Calculations on the etch step (*N)2(*NH)Si(OH) + HF(g) + H2O(g) → (*N)(*NH)SiF(OH) + *NH + H2O(g) (HF breaking the Si-N back bond (to *N), with H2O as the proton's relay) on (0001)-oriented β-Si3N4 covered by OH and NH species at respective areal densities of 6.0 and 6.0 per nm² (1.50 nm² cell) with RPBE//r²SCAN+rVV10 (remark: not checked against measurements; the surface is metastable, as it has a lower form) yield a total binding energy of the two coadsorbed reactants relative to the free molecules and surface (negative if bound) of -0.59 eV, a ΔE (separated reactants → separated products) of 0.69 eV, an overall reaction energy at the best site identified (reactants and products both separated) of 0.01 eV and a reaction energy from separated reactants to adsorbed products of 0.51 eV. Calculations on the etch step (*O)SiF3 + HF(g) + NH3(g) → *OH + NH3(g) + SiF4(g) (HF breaking the last Si-O back bond, with NH3 as the proton's relay; once the site has reacted with 2 HF) on a-SiO2 surface at a coverage of 4.1 F nm⁻² (at the Si that starts bonded to F at 1.56, F at 1.57, F at 1.57 and O at 1.60 Å, whose 1.60 Å bond breaks, 1.45 nm² cell) with HSE06-D3(BJ)//r²SCAN+rVV10 with a ωB97M-V cluster correction (remark: not checked against measurements; a proton is already shared or passed in the adsorbed state; one patch of a glass that a learned potential made; one site of one small amorphous model; the surface is metastable, as it has a lower form) yield a total binding energy of the two coadsorbed reactants relative to the free molecules and surface (negative if bound) of -1.34 eV.